compound, space group, system, functional, result
TiAu2, I4/mmm, "Mg substituting for Au, 10% Mg", GGA-PBEsol, cell length a 3.415 Å; c-axis length 8.550 Å; average distance from the impurity site to the 10 nearest atoms 2.839 Å; change in cell volume per atom 1.067 %
MgZrSb, P4/nmm, "(001) surface, 14.7 Å film", SOGGA, electronic DOS in a window of about ±0.2 eV centered on the Fermi energy 0.309 states/eV per atom